Computed values

At the HSE06 hybrid DFT level, orthorhombic PbGeS$_2$ (space group Pmn2$_1$, orthorhombic) shows a computed energy gap of 1.4 eV.